Simulation summary

At the PBEsol ΔSCF on r²SCAN+rVV10 geometries level, a surface Ir atom (bonded to H and 9 Ir; 1.2 Å below the adsorbate-free surface's top heavy atom; one of 2 alike) beside reacted GeH4 (split into GeH2 (on Ir) and 2 × H (on Ir)) on Ir(111), with a quarter layer of O in fcc hollows (2×2) (coverage 0.98 per nm²) (remark: its lab check passed, but had no case like this; other products may be lower) shows a binding energy of the Ir 4f7/2 photoemission line (zero at the Fermi level, calibrated using one measured line) of 60.40 eV and an Ir 4f7/2 chemical shift referenced to the substrate's own Ir 4f7/2 line of -0.41 eV.